Within DFT (PBEsol), Cs2Al2Se3S [Pm, monoclinic] is found to have a Hill shear modulus of 5.37 GPa, a Young's modulus (Voigt–Reuss–Hill average) of 14.19 GPa, a median photon energy of the optical transitions of 6.325 eV, a Poisson's ratio (Voigt–Reuss–Hill average) of 0.322 and a longitudinal wave speed cL in a polycrystal of 2.460 km/s.
Within AM05, CsGeO6I [P312, trigonal] is found to have a Hill shear modulus of 24.96 GPa, a Young's modulus (Voigt–Reuss–Hill average) of 64.75 GPa, an elastic stiffness coefficient c11 of 145.6 GPa, an elastic stiffness coefficient c12 of 65.60 GPa and an elastic stiffness coefficient c13 of 16.89 GPa.
V11Ir [Immm, orthorhombic] was studied in PET-OMat-S (machine-learned potential), where its Hill shear modulus equals 44.56 GPa, its Young's modulus (Voigt–Reuss–Hill average) equals 124.0 GPa, its Poisson's ratio (Voigt–Reuss–Hill average) equals 0.392, its longitudinal wave speed cL in a polycrystal equals 5.678 km/s, its shear sound speed (polycrystalline) equals 2.398 km/s and its Debye temperature from elastic constants equals 339.5 K.
Zr2SiC [P6_3/mmc, hexagonal] was studied in MACE-MPA-0 (machine-learned potential), where its Hill shear modulus equals 94.45 GPa, its Young's modulus (Voigt–Reuss–Hill average) equals 231.9 GPa, its elastic stiffness coefficient c11 equals 256.3 GPa, its elastic stiffness coefficient c12 equals 85.86 GPa, its elastic stiffness coefficient c13 equals 87.83 GPa and its elastic stiffness coefficient c33 equals 242.7 GPa.
Within Stillinger-Weber (force field), Hg4SSeTe2 [P1, triclinic] is found to have a Hill shear modulus of 16.65 GPa, a Young's modulus (Voigt–Reuss–Hill average) of 44.87 GPa, a highest zone-center phonon frequency of the computed cell of 327.0 cm^-1, a total-energy difference E − E(ordered I-42m) of -0.890 meV/atom, a Poisson's ratio (Voigt–Reuss–Hill average) of 0.348 and a longitudinal wave speed cL in a polycrystal of 2.967 km/s.
Fe2Pd9Cu [P4/mmm, tetragonal] was studied in EAM (force field), where its Hill shear modulus equals 55.73 GPa, its Young's modulus (Voigt–Reuss–Hill average) equals 152.3 GPa, its elastic stiffness coefficient c11 equals 233.3 GPa, its elastic stiffness coefficient c12 equals 169.5 GPa, its elastic stiffness coefficient c13 equals 169.2 GPa and its elastic stiffness coefficient c33 equals 232.5 GPa.
Within PET-OMat-S (machine-learned potential), Ru3Ir2NiAl2 [P4/mmm, tetragonal] is found to have a Hill shear modulus of 134.8 GPa, a Young's modulus (Voigt–Reuss–Hill average) of 339.2 GPa, an elastic stiffness coefficient c11 of 448.9 GPa, an elastic stiffness coefficient c12 of 109.1 GPa, an elastic stiffness coefficient c13 of 178.8 GPa and an elastic stiffness coefficient c33 of 292.6 GPa.
MnCu4In3 [P3m1] was studied in PET-OMat-S (machine-learned potential), where its Hill shear modulus equals 13.81 GPa, its Young's modulus (Voigt–Reuss–Hill average) equals 38.87 GPa, its elastic stiffness coefficient c11 equals 94.36 GPa, its elastic stiffness coefficient c12 equals 72.21 GPa, its elastic stiffness coefficient c13 equals 44.35 GPa and its elastic stiffness coefficient c33 equals 120.8 GPa.